compound  case  theory  d_min(Si–O), q = +2 [Å]  displacement of Si from the lattice site in charge state +2 [Å]  d_min(Si–O), q = 0 [Å]  displacement of Si from the lattice site in charge state 0 [Å]
rhombohedral BaTiO3  Si_{Ba}  r²SCAN  1.65  1.34  1.82  1.03